DFT results

formula  space group  case  method  remark  result
monoclinic hafnium(IV) oxide  -  Sn atom occupying a Hf lattice site next to a F atom occupying an O lattice site, charge 0, spin 1/2, on the O site with 3 Hf at a mean 2.08 Å, about C1 symmetry, nucleus: Hf with 7 O at 2.01 to 2.29 Å, 3.84 Å from the atom with the most spin  PBEsol on HSE06 geometries  this charge is never the stable one  Voronoi spin population of the atom 0.007 electrons
cubic yttrium sesquioxide  -  vacant O site next to a Ge atom occupying an Y lattice site, charge 0, spin 1/2, on the Y site with 6 O at a mean 2.28 Å, about C1 symmetry, nucleus: Y with 5 O at 2.17 to 2.31 Å, 3.71 Å from the atom with the most spin  DD-PBE0 on HSE06 geometries  this charge is never the stable one  Voronoi spin population of the atom 0.089 electrons
hafnium zirconate  #7  Ti atom occupying a Hf lattice site next to a Sc atom occupying a Hf lattice site, polar orthorhombic phase, Hf and Zr in alternate (001) planes, charge 0, spin 1/2, about C1 symmetry, nucleus: Sc with 7 O at 2.10 to 2.32 Å, part of the defect, 2.16 Å from the atom with the most spin  HSE  a lower, rearranged state exists  Voronoi spin population of the atom -0.009 electrons; s-projected spin magnetization within the atom's PAW sphere -0.001 electrons; integrated p spin density inside the atomic PAW sphere -0.002 electrons; d-projected spin magnetization within the atom's PAW sphere -0.009 electrons
4H-carborundum  -  Mg atom occupying a Si lattice site next to a B atom occupying a Si lattice site, 4H polytype, charge -1, spin 1, on the quasi-cubic site of Si and the quasi-cubic site of Si, about C1 symmetry, nucleus: Si with 4 C at 1.87 to 1.91 Å, 1.89 Å from the atom with the most spin  r2SCAN on HSE06 geometries  the ground state is unsure  Voronoi spin population of the atom 0.008 electrons
cubic gallium monophosphide  -  Cr atom occupying a Ga lattice site, charge 0, spin 3/2, about C3v symmetry, nucleus: P with 3 Ga at 2.35 Å and 1 Cr at 2.38 Å, 2.38 Å from the atom with the most spin  HSE  -  Voronoi spin population of the atom 0.001 electrons; s-projected spin magnetization within the atom's PAW sphere -0.002 electrons; integrated p spin density inside the atomic PAW sphere -0.028 electrons; d-projected spin magnetization within the atom's PAW sphere 0.006 electrons
diamond cubic Si  Fd-3m  Bi on Si's site next to interstitial N, charge +1, spin 1/2, about Cs symmetry, nucleus: Bi with 4 Si at 2.64 to 2.77 Å, part of the defect, 3.38 Å from the atom with the most spin  PBEsol on HSE06 geometries  sensitive to the k-mesh  Voronoi spin population of the atom 0.051 electrons
disilicon dinitride oxide  #36  Al atom occupying a Si lattice site next to an Al atom occupying a Si lattice site, charge 0, spin 1, about C1 symmetry, nucleus: Si with 1 O at 1.61 Å and 3 N at 1.71 to 1.73 Å, 1.73 Å from the atom with the most spin  r2SCAN on HSE06 geometries  -  Voronoi spin population of the atom 0.000 electrons
wurtzite gallium mononitride  -  Zn atom occupying a Ga lattice site next to a Mn atom occupying a Ga lattice site, charge -1, spin 2, about Cs symmetry, nucleus: Mn with 4 N at 1.89 to 2.01 Å, part of the defect and with the most spin  DD-PBE0 on HSE06 geometries  -  Voronoi spin population of the atom 3.772 electrons
tetragonal rutile tin(IV) oxide  -  Os atom occupying a Sn lattice site, charge +1, spin 3/2, about D2h symmetry, nucleus: Sn with 6 O at 2.05 to 2.13 Å, 3.74 Å from the atom with the most spin, mean of 4 alike  PBEsol on HSE06 geometries  -  Voronoi spin population of the atom 0.004 electrons
zinc-blende GaAs  F-43m  B on Ga's site next to Ga on As's site, charge +1, spin 1/2, about Cs symmetry, nucleus: Ga with 3 As at 2.44 to 2.47 Å and 1 Ga at 2.57 Å, 2.57 Å from the atom with the most spin, mean of 2 alike  DD-PBE0 on HSE06 geometries  probably depends on the cell's size  Voronoi spin population of the atom 0.123 electrons
beta-trisilicon tetranitride  -  Se atom occupying a N lattice site, charge -2, spin 1/2, on the N site with 3 Si at a mean 1.74 Å, about C1 symmetry, nucleus: Se with 3 Si at 2.33 to 2.75 Å, part of the defect, 2.33 Å from the atom with the most spin  DD-PBE0 on HSE06 geometries  this charge is never the stable one  Voronoi spin population of the atom 0.139 electrons
alpha-Al2O3  R-3c  Hf on Al's site next to a vacancy of O, charge -2, spin 1/2, about C1 symmetry, nucleus: Hf with 5 O at 2.10 to 2.33 Å, part of the defect and with the most spin  HSE  -  Voronoi spin population of the atom 0.437 electrons; s-projected spin magnetization within the atom's PAW sphere 0.002 electrons; integrated p spin density inside the atomic PAW sphere 0.008 electrons; d-projected spin magnetization within the atom's PAW sphere 0.362 electrons
wurtzite aluminium nitride  #186  Y atom occupying an Al lattice site next to a Sc atom occupying an Al lattice site, charge -1, spin 1/2, about C1 symmetry, nucleus: Sc with 4 N at 2.04 to 2.11 Å, part of the defect and with the most spin  HSE  -  Voronoi spin population of the atom 0.342 electrons; s-projected spin magnetization within the atom's PAW sphere 0.009 electrons; integrated p spin density inside the atomic PAW sphere 0.032 electrons; d-projected spin magnetization within the atom's PAW sphere 0.218 electrons
monoclinic zirconium(IV) oxide  #14  Nb atom occupying a Zr lattice site next to a La atom occupying a Zr lattice site, charge -1, spin 1/2, about C1 symmetry, nucleus: Nb with 7 O at 1.98 to 2.29 Å, part of the defect and with the most spin  PBEsol on HSE06 geometries  -  Voronoi spin population of the atom 0.631 electrons
cubic diamond (carbon)  -  substitutional S atom next to a substitutional B atom, charge 0, spin 1/2, about Cs symmetry, nucleus: C with 4 C at 1.52 to 1.55 Å, 3.92 Å from the atom with the most spin, mean of 2 alike  r2SCAN on HSE06 geometries  -  Voronoi spin population of the atom 0.016 electrons